We ran DFT-r2SCAN on V2Ba2O7 (space group P-1, #2) and found that its Fröhlich α (holes) is 15.8.